SmLaN₂ (space group P4/mmm, No. 123) / PBEsol / volume: 16.9 Å³ per atom
Al₂Ag₂Ba (space group I4/mmm, No. 139), neutral Ba-site vacancy (V_Ba), 25-atom cell / r2SCAN / density of states within about 0.4 eV of the Fermi level: 0.511 states/eV per atom